HSE12s predicts that the (110) surface of ZrTiFe2 (P4/mmm) (8.5 Å film) has a density of states N(E) averaged over approximately EF ± 0.2 eV of 0.717 states/eV per atom.